Computed values

Compound  Space group  Theory  Result
orthorhombic YCoNi intermetallic  Imma  r2SCAN  max. atomic moment 1.56 μ_B; saturation magnetization 0.00 T; absolute spin polarisation at the Fermi level 0.0 %; E(lowest non-FM order) − E(FM) -13 meV per magnetic atom
monoclinic FeAg2GeSe4  Pc  r2SCAN  max. atomic moment 3.30 μ_B; saturation magnetization 0.00 T; E(lowest non-FM order) − E(FM) -9 meV per magnetic atom